First-principles data

Formula & Space group & Case & Functional & Remark & Result \\
\hline
the first intermediate in the aqueous oxidation of the Si-H bond of Si(SiH3)(OH)2-H (a cluster model of silicon) by peracetic acid & - & 3 further explicit waters, etchant at 1 mol/L, multistep oxidation; at this point: adduct & B3LYP-D4/C-PCM & - & silicon–hydrogen separation along the bond to the leaving group 1.488 Å \\
amorphous In-Ga-Zn-O (In:Ga:Zn = 10:1:1) & - & O atom (bonded to 4 In at 2.12 to 2.56 Å), defect-free, quenched sample 3 & LAK on r2SCAN geometries & such values missed their lab check; a learned potential made the glass; the sign means little, as η is near 1 & oxygen-17 quadrupolar coupling C_Q -3.25 MHz \\
amorphous HfO$_2$ surface with an OH density of 6.7 nm⁻² & - & reaction O-H* + RuO4 → O-RuO3(OH)*, 1.19 nm² cell & rev-vdW-DF2//r2SCAN+rVV10 & r2SCAN+rVV10 missed its lab check on barriers; a structure isn't fully relaxed; one patch of a glass that a learned potential made & energy barrier with respect to the adsorbed state 1.34 eV \\
amorphous In-Ga oxide (In:Ga = 3:1) & - & Ga atom (bonded to 5 O at 1.88 to 2.12 Å), defect-free, quenched sample 1 & DFT-r2SCAN & such values missed their lab check; a learned potential made the glass & ⁷¹Ga NMR quadrupolar coupling parameter C_Q -17.8 MHz; η (EFG) 0.83 \\
Zr-doped SrTiO$_3$ perovskite (1 Zr replacing Ti per 4 f.u.) & - & (001) film clamped to the lattice of SrMoO3, space group P1, pseudocubic axes a ≤ b & PBEsol on r2SCAN+rVV10 geometries & not checked against measurements; for one orientation of the dopants & site-averaged aa component of the Sr Born effective charge tensor 2.52 e; mean Born effective charge Z*$_{bb}$ of Sr 2.52 e; mean Sr Born charge Z* parallel to the c axis 2.58 e; site-averaged aa component of the Zr Born effective charge tensor 6.46 e; mean Born effective charge Z*$_{bb}$ of Zr 6.47 e; mean Zr Born charge Z* parallel to the c axis 6.54 e \\
As in place of one Si atom in the top plane of the Si-terminated NiSi2(111) surface & - & - & rev-vdW-DF2 & - & h_As above the clean-surface top atomic plane 0.27 Å; shift of As from its lattice site 0.27 Å; nearest As–Ni separation 2.44 Å; nearest As–Si separation 2.80 Å; AIM atomic charge q_As -0.06 e; largest atomic displacement in the host lattice 0.02 Å \\
a 3-layer stack of MoSi2N4 in AbBcBbA BaAcAaB AbBcBbA stacking & - & sites lettered from the bottom, anions in capitals & HSE06 on r2SCAN+rVV10 geometries & not checked against measurements & ⟨φ⟩_2 − ⟨φ⟩_1 (layer averages of the electrostatic potential at the atoms, numbered from the lowest layer) 6.0 mV; ⟨φ⟩_3 − ⟨φ⟩_2 (layer averages of the electrostatic potential at the atoms, numbered from the lowest layer) -6.0 mV \\
TiO$_2$ (rutile phase, 8-f.u. supercell, 1 Ti replaced with Hf) & - & stress-free, space group C2/m, the ideal rutile cell's axes a ≤ b & PBEsol on r2SCAN+rVV10 geometries & not checked against measurements & site-averaged aa component of the Ti Born effective charge tensor 6.01 e; mean Born effective charge Z*$_{bb}$ of Ti 6.01 e; mean Ti Born charge Z* parallel to the c axis 7.38 e; site-averaged aa component of the Hf Born effective charge tensor 5.88 e; mean Born effective charge Z*$_{bb}$ of Hf 5.88 e; mean Hf Born charge Z* parallel to the c axis 7.05 e \\
SiH$_3$N(CH$_3$)$_2$* dissociation to N(CH$_3$)$_2$* + SiH$_3$* on TaSi$_2$(10$\bar{1}$2)-Si & - & - & r2SCAN+rVV10//rev-vdW-DF2 & the same calculation in rev-vdW-DF2 missed its lab check; the saddle has no imaginary mode on a rigid slab & E$_a$ from the adsorbed reactant 0.37 eV; E$_{TS}$ − E(gas-phase reactant) -1.46 eV \\
Re-Al compound Re$_2$Al & I4/mmm, no. 139 & rhenium-on-aluminum-site plus aluminum monovacancy pair & RPBE & the same calculation in r2SCAN missed its lab check on diffusion in compounds & effective E$_f$ of the defect in stoichiometric material at 300 °C 3.73 eV \\
a-Si$_3$N$_4$ slab terminated by NH$_2$ (4.3 nm⁻²) and NH (4.3 nm⁻²) & - & reaction [C4H7O2]* + Ru(EtCp)2 → EtCp* + [C4H7O2]Ru(EtCp) (Ru(EtCp)2 = bis(ethylcyclopentadienyl)ruthenium) at a full inhibitor layer of butanoic acid (bound by nPrCOOH + NH2* → C4H7O2* + NH3; 4.3 per nm²), 1.16 nm² cell & ωB97M-V//r2SCAN+rVV10 & not checked against measurements; from a constrained structure, not a true saddle; its edge-sharing tetrahedra may be unusually reactive; one patch of a glass that a learned potential made; the slab has a lower form & transition-state level, with the zero of energy at the separated reactants 7.40 eV; energy barrier with respect to the adsorbed state 8.39 eV \\
bare TiN(100) & - & reaction HfCp2Cl2 → Hf(C5H5)Cl2* + C5H5* (HfCp2Cl2 = dichlorobis(cyclopentadienyl)hafnium), 1.16 nm² cell, gas at 10 Pa & transition-state theory on rev-vdW-DF2//r2SCAN+rVV10 & this method missed its lab check on sticking probabilities; the path was followed in a higher electronic state & lg(r$_{net}$ / s⁻¹) per site, competing pathways excluded, T = 150 °C -2.2; lg(r$_{net}$ / s⁻¹) per site, competing pathways excluded, T = 250 °C -2.0; lg(r$_{net}$ / s⁻¹) per site, competing pathways excluded, T = 350 °C -1.8; lg(r$_{net}$ / s⁻¹) per site, competing pathways excluded, T = 450 °C -1.6 \\